compound; space group; case; theory; remark; result; experiment
tetragonal FeNi₆W; No. 123; -; PBEsol; -; magnetic moment 0.6 Bohr magnetons per atom; -
tetragonal Co₃Fe₂Mn₅; No. 123; -; PET-OMat-S (machine-learned potential); -; "single-crystal elastic constant C44 122.8 GPa; Hill-averaged Poisson ratio 0.269; longitudinal wave velocity of the polycrystalline aggregate 6.053 km/s; polycrystalline transverse sound velocity 3.401 km/s; elastic Debye temperature θ_D 502.2 K"; -
monoclinic C₈H₄N₂Se₂; No. 14; -; optPBE-vdW; -; directional harmonic mean hole mass ⟨1/m_h*⟩⁻¹ 3.599 m_e; -
monoclinic Hf₂PtS₂Se₄; No. 8; +2% axial strain along [001] at fixed cross-section; rev-vdW-DF2; -; "directional harmonic mean hole mass ⟨1/m_h*⟩⁻¹ 0.405 m_e; strain energy per atom 1.025 meV atom⁻¹; axial stress under uniaxial loading (tensile positive) 0.810 GPa"; -
tetragonal Al₄P₃Sb; No. 115; using the Al₄As₃Sb cell parameters; HSE06; -; calculated energy gap 1.5 eV; -
CaAg2Sn2; I4/mmm; -; PET-OMat-S (machine-learned potential); -; mean atomic volume 25 Å^3/atom; -
orthorhombic B₂Ir; No. 59; -; r2SCAN; -; "mass density 12.36 g/cm3; ⟨d_NN⟩ 1.924 angstrom; a 3.154 angstrom; cell parameter along the b axis 4.531 angstrom; c-axis lattice parameter 4.022 angstrom; ⟨d⟩ from the Ir site to its 8 NNs 2.208 angstrom"; -
tetragonal CaNiO₂; No. 123; -; PBEsol+DMFT; -; "largest lasting magnetic moment of any d shell in the paramagnetic regime 1.914 μ_B; largest instantaneous d-shell moment m_inst 1.938 μ_B"; -
hexagonal TeZr; No. 187; uniaxial strain ε = +3% along [11̄00]; WC; doubtful: the average over energy may be far from the value at the Fermi level itself, and can even change the other way; density of states N(E) averaged over approximately E_F ± 0.2 eV 0.159 states/eV per atom; -
tetragonal CoIn₆NiPd₄; No. 139; -; PBEsol; -; frequency of the lowest Γ-point optical mode (negative values denote imaginary frequencies) 65.98 cm⁻¹; -
tetragonal Ag₂InO₄; No. 88; -; r2SCAN; -; calculated energy gap 0.0 eV; -
monoclinic As₂Ta; No. 12; +2% isotropic strain within the (001) plane; r2SCAN; -; "strain energy per atom 13.06 meV atom⁻¹; average of the two in-plane principal stresses (tension taken as positive) 5.623 GPa"; -
Ni2Ag2In5Bi; P3m1; -; PBEsol; -; mean atomic volume 21 Å^3/atom; -
cubic PuRh₃; No. 221; +2% isotropic strain within the (110) plane; r2SCAN; -; calculated energy gap 0.0 eV; unstrained PuRh3 (AuCu3 type, Pm-3m): band gap = 0 eV (metallic, no gap)
tetragonal Ga₅OsU; No. 123; +3% isotropic strain within the (100) plane; LDA; -; mean atomic volume 18 Å^3/atom; -
rhombohedral CoO₆Pb₂Te; No. 148; uniaxial strain ε = +1.2% along [0001]; HSE06; -; magnetic moment 0.3 Bohr magnetons per atom; -
monoclinic C₃Hf₆N; No. 5; -; HSE06; -; density of states N(E) averaged over approximately E_F ± 0.2 eV 0.321 states/eV per atom; -
rhombohedral BiLaO₆Sn₂; No. 148; uniaxial strain ε = +1% along [112̄0]; HSE06@PBE; doubtful: the k-points may have missed a band edge, or a crossing of bands; calculated energy gap 2.2 eV; -
monoclinic Co₂PdSn₄; No. 12; -; MACE-MPA-0 (machine-learned potential); -; "G_H 45.70 GPa; E_VRH 119.0 GPa; Hill-averaged Poisson ratio 0.302; longitudinal wave velocity of the polycrystalline aggregate 4.284 km/s; polycrystalline transverse sound velocity 2.281 km/s; elastic Debye temperature θ_D 284.9 K"; -
hexagonal As₂Ba₂CuLi; No. 187; -; PBEsol0; -; calculated energy gap 1.7 eV; -
Sr3Cd2P4; C2/m; -; PET-MAD-S 1.6 (machine-learned potential); -; frequency of the lowest Γ-point optical mode (negative values denote imaginary frequencies) 75.89 cm⁻¹; -
cubic CdNi₂Sc; No. 225; -; PBEsol; -; "density of states N(E) averaged over approximately E_F ± 0.2 eV 0.717 states/eV per atom; mean Fermi speed 4.672 10⁵ m/s; G_H 36.03 GPa; E_VRH 99.00 GPa; single-crystal elastic constant C11 147.7 GPa; single-crystal elastic constant C12 122.3 GPa"; -
tetragonal CoFe₆Mn₂Ni₃; No. 99; -; PBEsol; doubtful; mean atomic volume 11 Å^3/atom; -
tetragonal Ga₂TaZn; No. 123; -; HSE06; -; density of states N(E) averaged over approximately E_F ± 0.2 eV 0.460 states/eV per atom; -
monoclinic AsCl₂F; No. 8; at 2 GPa; optB88-vdW; -; calculated direct band gap 3.233 eV; -
cubic Hf₃N₄; -; uniaxial strain ε = -1.2% along [111]; MGGAC; -; directional harmonic mean hole mass ⟨1/m_h*⟩⁻¹ 0.532 m_e; -
Ni3Al5; C2/m; -; r2SCAN; -; "a 10.53 angstrom; cell parameter along the b axis 2.808 angstrom; c-axis lattice parameter 8.736 angstrom; mass density 4.997 g/cm3; ⟨d_NN⟩ 2.461 angstrom; interaxial angle β in the conventional cell 126.8 °"; -
Cd2Be2SSe3; P3m1; -; HSE06; -; calculated direct band gap 2.173 eV; -
hexagonal CW; -; -; BLYP; doubtful; mean Fermi speed 5.035 10⁵ m/s; -
B5N4Sb; Imm2; -; PET-MAD-S 1.6 (machine-learned potential); -; frequency of the lowest Γ-point optical mode (negative values denote imaginary frequencies) -487.2 cm⁻¹; -
Ti2Co; I4/mmm; +2.4% uniaxial strain along [110]; PBEsol; doubtful; magnetic moment 0.1 Bohr magnetons per atom; -
tetragonal Cd₃S₃SeSn; No. 123; using the Cd₃ZnS₃Se cell parameters; r2SCAN; -; "R(589 nm) 38.93 %; optical constant n at 589 nm 3.138; k at 589 nm 1.852; optical constant n at 193 nm 1.486; k at 193 nm 2.007"; -